r²SCAN gives FrCu₃TiS₄ in P2₁/m a mean atoms-in-molecules (AIM) basin volume for Fr of 43.3 Å³, a mean atoms-in-molecules (AIM) basin volume for Cu of 13.1 Å³, a mean atoms-in-molecules (AIM) basin volume for Ti of 9.8 Å³ and a mean atoms-in-molecules (AIM) basin volume for S of 28.7 Å³.

r²SCAN gives MgAgInGa in R3m a mean atoms-in-molecules (AIM) basin volume for Mg of 7.2 Å³, a mean atoms-in-molecules (AIM) basin volume for Ag of 25.5 Å³, a mean atoms-in-molecules (AIM) basin volume for In of 27.8 Å³ and a mean atoms-in-molecules (AIM) basin volume for Ga of 23.1 Å³.

r²SCAN+rVV10 gives K₃TlBr₄ in I4/mmm a mean atoms-in-molecules (AIM) basin volume for K of 22.0 Å³, a mean atoms-in-molecules (AIM) basin volume for Tl of 33.0 Å³ and a mean atoms-in-molecules (AIM) basin volume for Br of 45.7 Å³.

r²SCAN predicts that ordered Ag₇In₀.₅Al₀.₅ in Amm2 has a mean atoms-in-molecules (AIM) basin volume for Ag of 17.7 Å³, a mean atoms-in-molecules (AIM) basin volume for In of 18.5 Å³ and a mean atoms-in-molecules (AIM) basin volume for Al of 13.1 Å³.

r²SCAN+rVV10 gives Rb₂ZnAsH in P2₁/m a mean atoms-in-molecules (AIM) basin volume for Rb of 30.7 Å³, a mean atoms-in-molecules (AIM) basin volume for Zn of 19.7 Å³, a mean atoms-in-molecules (AIM) basin volume for As of 43.1 Å³ and a mean atoms-in-molecules (AIM) basin volume for H of 14.4 Å³.

r²SCAN+rVV10 gives AgICl in C2/m a mean atoms-in-molecules (AIM) basin volume for Ag of 18.6 Å³, a mean atoms-in-molecules (AIM) basin volume for I of 37.6 Å³ and a mean atoms-in-molecules (AIM) basin volume for Cl of 28.6 Å³.

r²SCAN predicts that Sr₂CaLaO₄ in P2/m has a mean atoms-in-molecules (AIM) basin volume for Sr of 17.1 Å³, a mean atoms-in-molecules (AIM) basin volume for Ca of 12.5 Å³, a mean atoms-in-molecules (AIM) basin volume for La of 20.2 Å³ and a mean atoms-in-molecules (AIM) basin volume for O of 15.9 Å³.

r²SCAN+rVV10 gives Tl2CeAg2Se4 in C2/m a mean atoms-in-molecules (AIM) basin volume for Tl of 29.9 Å³, a mean atoms-in-molecules (AIM) basin volume for Ag of 19.3 Å³, a mean atoms-in-molecules (AIM) basin volume for Ce of 19.4 Å³ and a mean atoms-in-molecules (AIM) basin volume for Se of 29.8 Å³.

r²SCAN predicts that Pd5PtAu2 in Pbam has a mean atoms-in-molecules (AIM) basin volume for Pd of 14.8 Å³, a mean atoms-in-molecules (AIM) basin volume for Pt of 16.9 Å³ and a mean atoms-in-molecules (AIM) basin volume for Au of 16.8 Å³.

r²SCAN predicts that Na₃BiMg₂O₆ in C2/m has a mean atoms-in-molecules (AIM) basin volume for Na of 7.8 Å³, a mean atoms-in-molecules (AIM) basin volume for Bi of 12.5 Å³, a mean atoms-in-molecules (AIM) basin volume for Mg of 4.7 Å³ and a mean atoms-in-molecules (AIM) basin volume for O of 15.4 Å³.

r²SCAN predicts that Cs3KCd2F9 in P-3m1 has a mean atoms-in-molecules (AIM) basin volume for Cs of 34.1 Å³, a mean atoms-in-molecules (AIM) basin volume for K of 17.2 Å³, a mean atoms-in-molecules (AIM) basin volume for Cd of 13.3 Å³ and a mean atoms-in-molecules (AIM) basin volume for F of 15.8 Å³.

r²SCAN predicts that alpha-lanthanum metaborate has a mean atoms-in-molecules (AIM) basin volume for La of 17.4 Å³, a mean atoms-in-molecules (AIM) basin volume for B of 1.4 Å³ and a mean atoms-in-molecules (AIM) basin volume for O of 14.0 Å³.

r²SCAN predicts that Hf2Co2Al in Cmmm has a mean atoms-in-molecules (AIM) basin volume for Hf of 14.9 Å³, a mean atoms-in-molecules (AIM) basin volume for Co of 18.3 Å³ and a mean atoms-in-molecules (AIM) basin volume for Al of 14.5 Å³.

r²SCAN predicts that TaMnB₄ in P6/mmm has a mean atoms-in-molecules (AIM) basin volume for Ta of 11.3 Å³, a mean atoms-in-molecules (AIM) basin volume for Mn of 8.7 Å³ and a mean atoms-in-molecules (AIM) basin volume for B of 7.8 Å³.

r²SCAN+rVV10 predicts that LaPS₄ in P2₁/m has a mean atoms-in-molecules (AIM) basin volume for La of 21.2 Å³, a mean atoms-in-molecules (AIM) basin volume for P of 9.8 Å³ and a mean atoms-in-molecules (AIM) basin volume for S of 29.8 Å³.

r²SCAN predicts that SrAuAl2 in Cmcm has a mean atoms-in-molecules (AIM) basin volume for Sr of 20.3 Å³, a mean atoms-in-molecules (AIM) basin volume for Au of 37.9 Å³ and a mean atoms-in-molecules (AIM) basin volume for Al of 16.9 Å³.

r²SCAN gives BaPd₂O₃ in I4₁/amd a mean atoms-in-molecules (AIM) basin volume for Ba of 24.5 Å³, a mean atoms-in-molecules (AIM) basin volume for Pd of 16.9 Å³ and a mean atoms-in-molecules (AIM) basin volume for O of 12.0 Å³.

r²SCAN+rVV10 predicts that TiTaTe₄ in C2/m has a mean atoms-in-molecules (AIM) basin volume for Ti of 11.0 Å³, a mean atoms-in-molecules (AIM) basin volume for Ta of 15.8 Å³ and a mean atoms-in-molecules (AIM) basin volume for Te of 34.5 Å³.

r²SCAN gives YFe₂GeC in Cmcm a mean atoms-in-molecules (AIM) basin volume for Y of 13.8 Å³, a mean atoms-in-molecules (AIM) basin volume for Fe of 12.5 Å³, a mean atoms-in-molecules (AIM) basin volume for Ge of 18.3 Å³ and a mean atoms-in-molecules (AIM) basin volume for C of 13.8 Å³.

r²SCAN+U predicts that NaPuCl₅ in C2/c has a mean atoms-in-molecules (AIM) basin volume for Na of 10.5 Å³, a mean atoms-in-molecules (AIM) basin volume for Pu of 17.8 Å³ and a mean atoms-in-molecules (AIM) basin volume for Cl of 33.0 Å³.

r²SCAN+rVV10 gives Rb2Li2NpTe4 in C2/m a mean atoms-in-molecules (AIM) basin volume for Rb of 30.0 Å³, a mean atoms-in-molecules (AIM) basin volume for Li of 3.9 Å³, a mean atoms-in-molecules (AIM) basin volume for Np of 22.5 Å³ and a mean atoms-in-molecules (AIM) basin volume for Te of 52.1 Å³.

r²SCAN gives Sc₁₂Ni₅Bi in Immm a mean atoms-in-molecules (AIM) basin volume for Sc of 15.3 Å³, a mean atoms-in-molecules (AIM) basin volume for Ni of 26.8 Å³ and a mean atoms-in-molecules (AIM) basin volume for Bi of 42.0 Å³.

r²SCAN gives SrP₇ in P2₁/c a mean atoms-in-molecules (AIM) basin volume for Sr of 19.3 Å³ and a mean atoms-in-molecules (AIM) basin volume for P of 22.5 Å³.

r²SCAN predicts that filled skutterudite CeFe₄P₁₂ in Im3̄ has a mean atoms-in-molecules (AIM) basin volume for Ce of 17.2 Å³, a mean atoms-in-molecules (AIM) basin volume for Fe of 9.9 Å³ and a mean atoms-in-molecules (AIM) basin volume for P of 14.8 Å³.

r²SCAN+rVV10 predicts that Ba4TeSe2S in Imma has a mean atoms-in-molecules (AIM) basin volume for Ba of 28.8 Å³, a mean atoms-in-molecules (AIM) basin volume for Te of 51.5 Å³, a mean atoms-in-molecules (AIM) basin volume for Se of 44.1 Å³ and a mean atoms-in-molecules (AIM) basin volume for S of 41.1 Å³.

r²SCAN+U gives Na₃Co(AsO₄)(BO₃) in P2₁/m a mean atoms-in-molecules (AIM) basin volume for Na of 8.4 Å³, a mean atoms-in-molecules (AIM) basin volume for Co of 7.7 Å³, a mean atoms-in-molecules (AIM) basin volume for B of 1.7 Å³, a mean atoms-in-molecules (AIM) basin volume for As of 7.8 Å³ and a mean atoms-in-molecules (AIM) basin volume for O of 15.3 Å³.

r²SCAN gives Nb₄ZnC₃ in P6₃/mmc a mean atoms-in-molecules (AIM) basin volume for Nb of 12.5 Å³, a mean atoms-in-molecules (AIM) basin volume for Zn of 18.5 Å³ and a mean atoms-in-molecules (AIM) basin volume for C of 11.5 Å³.

r²SCAN predicts that Sc₄Cu₂AgGa in R3̄m has a mean atoms-in-molecules (AIM) basin volume for Sc of 11.8 Å³, a mean atoms-in-molecules (AIM) basin volume for Cu of 22.6 Å³, a mean atoms-in-molecules (AIM) basin volume for Ag of 26.9 Å³ and a mean atoms-in-molecules (AIM) basin volume for Ga of 26.1 Å³.

r²SCAN+U gives K₂NiNp₃O₁₂ in P1̄ a mean atoms-in-molecules (AIM) basin volume for K of 22.6 Å³, a mean atoms-in-molecules (AIM) basin volume for Ni of 8.6 Å³, a mean atoms-in-molecules (AIM) basin volume for Np of 13.8 Å³ and a mean atoms-in-molecules (AIM) basin volume for O of 16.1 Å³.

r²SCAN+U+rVV10 gives Fr3Co2Br8 in R-3m a mean atoms-in-molecules (AIM) basin volume for Fr of 42.9 Å³, a mean atoms-in-molecules (AIM) basin volume for Co of 13.6 Å³ and a mean atoms-in-molecules (AIM) basin volume for Br of 40.6 Å³.

r²SCAN predicts that SrGa₃Al₉O₁₉ in P6₃/mmc has a mean atoms-in-molecules (AIM) basin volume for Sr of 15.7 Å³, a mean atoms-in-molecules (AIM) basin volume for Ga of 8.3 Å³, a mean atoms-in-molecules (AIM) basin volume for Al of 3.1 Å³ and a mean atoms-in-molecules (AIM) basin volume for O of 12.3 Å³.

r²SCAN+U+rVV10 predicts that Fe₂(TeO₃)Cl₂ in P2₁/m has a mean atoms-in-molecules (AIM) basin volume for Fe of 10.1 Å³, a mean atoms-in-molecules (AIM) basin volume for O of 13.3 Å³, a mean atoms-in-molecules (AIM) basin volume for Te of 19.7 Å³ and a mean atoms-in-molecules (AIM) basin volume for Cl of 27.7 Å³.